Calculated properties

r2SCAN and r2SCAN+rVV10 predicts that orthorhombic NbO2I in Pnma, #62 has an electronic permittivity of 6.34, an ionic permittivity of 7.92, a refractive index of 2.52, a birefringence of 0.226, a reflectance below the gap of 0.186 and an electronic polarisability of 11.8 Å³ per formula unit.
HSE06 gives trigonal SrSbAsO6 in P312, #149 an electronic permittivity of 3.16, a refractive index of 1.78, a birefringence of 0.163, a reflectance below the gap of 0.078 and an electronic polarisability of 12.1 Å³ per formula unit.
HSE06 gives cubic K2ReBr6 an electronic permittivity of 3.59, a refractive index of 1.90, a birefringence of 0.000, a reflectance below the gap of 0.096 and an electronic polarisability of 30.2 Å³ per formula unit.
r2SCAN gives orthorhombic NaLaP2O7 in Pnma, #62 (remark: has imaginary modes) an electronic permittivity of 2.78, a refractive index of 1.67, a birefringence of 0.039, a reflectance below the gap of 0.062, an electronic polarisability of 13.0 Å³ per formula unit and a highest polar longitudinal frequency of 1232 cm-1.